Computed values

At the DFT-PBEsol level, Ni3FeMn4 (Pmmm) (+1% [010] uniaxial strain) shows a lattice constant a of 2.883 Å, a lattice constant b of 4.026 Å, a lattice constant c of 7.993 Å, a density of 8.087 g/cm³, a mean distance to the nearest neighbour of 2.452 Å and a shortest distance from Ni to its first shell of neighbours of 2.463 Å.
At the DFT-PBEsol level, BiSb6As (R3m) shows a lattice constant a of 8.571 Å, a lattice constant c of 11.22 Å, a density of 7.079 g/cm³ and a mean distance to the nearest neighbour of 2.848 Å.
According to DFT-r2SCAN, Ga3PAsSb (P3m1) (-1% uniaxial strain along [0001]) has a lattice constant a of 4.077 Å, a lattice constant c of 39.53 Å, a density of 5.098 g/cm³, a mean distance to the nearest neighbour of 2.431 Å, a shortest distance from Ga to its first shell of neighbours of 2.339 Å and a longest distance from Ga to its first shell of neighbours of 2.636 Å.
At the DFT-PBEsol level, CrTiWC3 (P3m1) shows a lattice constant a of 2.860 Å, a lattice constant c of 8.141 Å, a density of 9.204 g/cm³ and a mean distance to the nearest neighbour of 2.102 Å.
At the DFT-PBEsol level, GaRuMnNb (F-43m) shows a lattice constant a of 6.035 Å, a density of 9.627 g/cm³, a mean distance to the nearest neighbour of 2.613 Å, a shortest distance from Nb to its first shell of neighbours of 2.613 Å and a longest distance from Nb to its first shell of neighbours of 2.613 Å.
At the DFT-r2SCAN level, NiCo5ZrGe6 (Cmm2) (under biaxial strain of -2% in the (010) plane) shows a lattice constant a of 4.985 Å, a lattice constant b of 8.788 Å, a lattice constant c of 7.579 Å, a density of 8.806 g/cm³, a mean distance to the nearest neighbour of 2.401 Å and a shortest distance from Ge to its first shell of neighbours of 2.371 Å.
At the DFT-r2SCAN level, CoMgK2H6 (P-3m1) (pressurized to 7.5 GPa) shows a lattice constant a of 5.282 Å, a lattice constant c of 4.612 Å, a density of 2.495 g/cm³, a mean distance to the nearest neighbour of 1.837 Å, a shortest distance from K to its first shell of neighbours of 2.601 Å and a longest distance from K to its first shell of neighbours of 2.652 Å.
According to DFT-PBE, CoTaGe (Pnma) has a lattice constant a of 6.315 Å, a lattice constant b of 3.754 Å and a lattice constant c of 7.147 Å.
According to DFT-r2SCAN, Cd3Zn5Se4Te4 (R3m) (-1.5% uniaxial strain along [0001]) has a lattice constant a of 4.294 Å, a lattice constant c of 83.42 Å, a density of 5.575 g/cm³, a mean distance to the nearest neighbour of 2.566 Å, a shortest distance from Te to its first shell of neighbours of 2.611 Å and a longest distance from Te to its first shell of neighbours of 2.806 Å.
According to DFT-r2SCAN, Ta2Ge (I4/mcm) has a lattice constant a of 6.191 Å, a lattice constant c of 5.239 Å, a density of 14.37 g/cm³ and a mean distance to the nearest neighbour of 2.651 Å.
According to r2SCAN+D3(BJ), TiZr2S2Se4 (P3m1) has a lattice constant a of 3.672 Å, a lattice constant c of 18.03 Å, a density of 4.813 g/cm³ and a mean distance to the nearest neighbour of 2.602 Å.
According to DFT-r2SCAN, HgCdGe2P3As (P1) has a lattice constant a of 5.781 Å, a lattice constant b of 5.820 Å, a lattice constant c of 6.835 Å, a density of 5.623 g/cm³ and a mean distance to the nearest neighbour of 2.405 Å.